Simulation summary

HSE06 on r2SCAN geometries run on one extra W atom in carbon-doped silicon oxide (SiCOH) with a 1:3 methyl-to-Si ratio, q = +1 e, averaged over the simulation cells (remark: not checked against measurements; the glass is a bond-switching model; charge or spin leaves the guest in some cells; an electronic state is unsure; a lower path may be missing; a saddle is unconfirmed) finished: migration barrier over 10 Å from the lowest-energy site = 3.01 eV